Computed values

amorphous HfO2 film on a monolayer of WS2, O dangling bond (backed by three Hf) (charge +1; 1.5 Å into the amorphous HfO2 from the interface; nearest its centre are O at 0.0 Å, O at 1.5 Å and Hf at 2.2 Å) in a stack by PBEsol on HSE06+D3(BJ) geometries (remark: atoms' shifts narrowly missed their lab check; one small model of the interface; the defect has rebonded away from its first site) => initial-state O 1s binding energy shift due to the defect, for a single atom 3.6 Å from the defect centre 0.33 eV, initial-state O 1s binding energy shift due to the defect, for a single atom 3.7 Å from the defect centre 0.22 eV, initial-state O 1s binding energy shift due to the defect, for a single atom 3.8 Å from the defect centre 0.22 eV
amorphous HfO2 between TiN(001) electrodes, interstitial N (2.2 Å into the amorphous HfO2 from the electrode's outer plane; nearest its centre are N at 0.0 Å, Hf at 2.1 Å and Ti at 2.1 Å) in a stack by PBEsol on r²SCAN geometries (remark: atoms' shifts narrowly missed their lab check; one small model of the interface; the stack has a lower, rebuilt form; includes a wider rearrangement of the stack) => initial-state O 1s BE shift due to the defect for the atom with the lower of 2 distinct values 3.2 Å from its center -1.09 eV, defect-induced ΔE_B(O 1s) (initial state, one atom 3.2 Å from the defect center, higher of 2 distinct values there) -0.62 eV, initial-state Hf 4f binding energy shift due to the defect, for a single atom 3.2 Å from the defect centre 0.03 eV
amorphous HfO2 on monolayer WSe2, O vacancy (charge +2; 1.5 Å into the amorphous HfO2 from the interface; nearest its centre are O at 1.4 Å, O at 2.0 Å and Hf at 2.0 Å) in a stack by PBEsol on HSE06+D3(BJ) geometries (remark: atoms' shifts narrowly missed their lab check; one small model of the interface; includes a wider rearrangement of the stack) => initial-state O 1s binding energy shift due to the defect, for a single atom 3.7 Å from the defect centre 0.53 eV, initial-state Se 3d BE shift due to the defect for the atom with the lower of 2 distinct values 3.7 Å from its center -0.02 eV, defect-induced ΔE_B(Se 3d) (initial state, one atom 3.7 Å from the defect center, higher of 2 distinct values there) 0.04 eV, initial-state O 1s binding energy shift due to the defect, for a single atom 3.8 Å from the defect centre 0.37 eV, initial-state O 1s binding energy shift due to the defect, for a single atom 3.9 Å from the defect centre 0.52 eV
GeO2 on Ge(001) (model 2), O dangling bond (backed by one Ge) (charge -1; 4.4 Å into the amorphous GeO2 from the interface; nearest its centre are O at 0.0 Å, Ge at 1.7 Å and Ge at 1.9 Å) in a stack by PBEsol on HSE06 geometries (remark: atoms' shifts narrowly missed their lab check; one small model of the interface) => initial-state O 1s binding energy shift due to the defect, for a single atom 2.8 Å from the defect centre -0.49 eV, initial-state O 1s binding energy shift due to the defect, for a single atom 2.9 Å from the defect centre -0.40 eV, initial-state O 1s BE shift due to the defect for the atom with the lower of 2 distinct values 3.0 Å from its center -1.11 eV, defect-induced ΔE_B(O 1s) (initial state, one atom 3.0 Å from the defect center, higher of 2 distinct values there) -0.41 eV, mean defect-induced chemical shift of the oxygen 1s binding energy (initial state, 2 atoms at 3.1 Å from the defect centre) -0.54 eV, mean defect-induced chemical shift of the oxygen 1s binding energy (initial state, 2 atoms at 3.5 Å from the defect centre) -0.29 eV
Hf0.5Zr0.5O2/SiO2/(001) Si heterostructure, O vacancy (charge +2; 2.3 Å into the amorphous SiO2 from the SiO2/Hf0.5Zr0.5O2 interface nearest the channel's lower face; nearest its centre are O at 2.6 Å, Si at 2.9 Å and O at 3.0 Å) in a stack by PBEsol on HSE06 geometries (remark: atoms' shifts narrowly missed their lab check; one small model of the interface; includes a wider rearrangement of the stack; atoms move off their sites) => initial-state O 1s binding energy shift due to the defect, for a single atom 2.6 Å from the defect centre 0.67 eV, initial-state Si 2p binding energy shift due to the defect, for a single atom 2.9 Å from the defect centre 0.69 eV, initial-state O 1s BE shift due to the defect for the atom with the lower of 2 distinct values 3.0 Å from its center -0.19 eV, defect-induced ΔE_B(O 1s) (initial state, one atom 3.0 Å from the defect center, higher of 2 distinct values there) 0.57 eV, initial-state O 1s binding energy shift due to the defect, for a single atom 3.1 Å from the defect centre -0.16 eV, initial-state O 1s binding energy shift due to the defect, for a single atom 3.2 Å from the defect centre 0.21 eV
HfO2/SiO2/(001) Si heterostructure, interstitial H (charge 0; spin moment 1 μB; 1.4 Å into the amorphous SiO2 from the Si/SiO2 interface at the channel's upper face; nearest its centre are H at 0.0 Å, Si at 1.5 Å and O at 2.5 Å) in a stack by PBEsol on HSE06 geometries (remark: atoms' shifts narrowly missed their lab check; one small model of the interface) => initial-state O 1s binding energy shift due to the defect, for a single atom 4.2 Å from the defect centre 0.02 eV
amorphous HfO2 film on amorphous SiO2, interstitial O (charge 0; 3.4 Å into the amorphous HfO2 from the interface; nearest its centre are O at 0.0 Å, O at 1.4 Å and Hf at 2.2 Å) in a stack by PBEsol on HSE06 geometries (remark: atoms' shifts narrowly missed their lab check; one small model of the interface) => initial-state O 1s binding energy shift due to the defect, for a single atom 3.6 Å from the defect centre -0.02 eV, initial-state O 1s binding energy shift due to the defect, for a single atom 3.8 Å from the defect centre -0.06 eV
o-Hf0.5Zr0.5O2(100) on a-SiO2, O vacancy with added F (charge +1; 0.7 Å into the orthorhombic Hf0.5Zr0.5O2 from the interface; nearest its centre are F at 0.0 Å, Zr at 2.1 Å and Hf at 2.2 Å) in a stack by PBEsol on HSE06 geometries (remark: atoms' shifts narrowly missed their lab check; one small model of the interface; the alloy is an ordered stand-in) => defect-induced ΔE_B(O 1s) (initial state, one atom 2.8 Å from the defect center, higher of 2 distinct values there) 0.23 eV, initial-state O 1s BE shift due to the defect for the atom with the lower of 2 distinct values 2.9 Å from its center 0.20 eV, defect-induced ΔE_B(O 1s) (initial state, one atom 2.9 Å from the defect center, higher of 2 distinct values there) 0.29 eV, initial-state Si 2p binding energy shift due to the defect, for a single atom 2.9 Å from the defect centre 0.31 eV, initial-state Si 2p binding energy shift due to the defect, for a single atom 3.0 Å from the defect centre 0.25 eV, initial-state O 1s binding energy shift due to the defect, for a single atom 3.0 Å from the defect centre 0.36 eV
amorphous Al2O3 film on amorphous InGa3Zn2O8, interstitial O (charge 0; 6.4 Å into the amorphous InGa3Zn2O8 from the interface; nearest its centre are O at 0.0 Å, Ga at 1.9 Å and Zn at 2.0 Å) in a stack by PBEsol on HSE06 geometries (remark: atoms' shifts narrowly missed their lab check; one small model of the interface; includes a wider rearrangement of the stack; atoms move off their sites) => initial-state O 1s binding energy shift due to the defect, for a single atom 2.8 Å from the defect centre 1.11 eV, initial-state O 1s binding energy shift due to the defect, for a single atom 3.0 Å from the defect centre 0.07 eV, initial-state O 1s BE shift due to the defect for the atom with the lower of 2 distinct values 3.1 Å from its center 0.06 eV, defect-induced ΔE_B(O 1s) (initial state, one atom 3.1 Å from the defect center, higher of 2 distinct values there) 0.12 eV, initial-state O 1s BE shift due to the defect for the atom with the lower of 2 distinct values 3.2 Å from its center -0.03 eV, defect-induced ΔE_B(O 1s) (initial state, one atom 3.2 Å from the defect center, higher of 2 distinct values there) 0.21 eV
amorphous HfO2 film on a monolayer of MoS2, O dangling bond (backed by two Hf) (charge -1; 1.2 Å into the amorphous HfO2 from the interface; nearest its centre are O at 0.0 Å, Hf at 2.0 Å and Hf at 2.0 Å) in a stack by PBEsol on HSE06+D3(BJ) geometries (remark: atoms' shifts narrowly missed their lab check; one small model of the interface) => initial-state O 1s binding energy shift due to the defect, for a single atom 2.8 Å from the defect centre -0.29 eV, initial-state S 2p binding energy shift due to the defect, for a single atom 3.0 Å from the defect centre -0.29 eV, initial-state O 1s binding energy shift due to the defect, for a single atom 3.1 Å from the defect centre -0.26 eV, initial-state O 1s binding energy shift due to the defect, for a single atom 3.2 Å from the defect centre -0.25 eV, initial-state S 2p binding energy shift due to the defect, for a single atom 3.5 Å from the defect centre -0.18 eV, initial-state S 2p binding energy shift due to the defect, for a single atom 3.6 Å from the defect centre -0.15 eV
SiO2/4H-SiC(11-20) interface, N on C's site with added H (charge +2; 0.5 Å into the 4H-SiC from the interface; nearest its centre are Si at 1.0 Å, O at 1.1 Å and H at 1.8 Å) in a stack by PBEsol on HSE06 geometries (remark: atoms' shifts narrowly missed their lab check; one small model of the interface) => initial-state O 1s binding energy shift due to the defect, for a single atom 3.7 Å from the defect centre 1.27 eV, initial-state O 1s binding energy shift due to the defect, for a single atom 3.8 Å from the defect centre 1.05 eV, initial-state C 1s binding energy shift due to the defect, for a single atom 4.2 Å from the defect centre 0.91 eV, initial-state C 1s binding energy shift due to the defect, for a single atom 4.3 Å from the defect centre 0.92 eV, initial-state O 1s binding energy shift due to the defect, for a single atom 4.6 Å from the defect centre 0.83 eV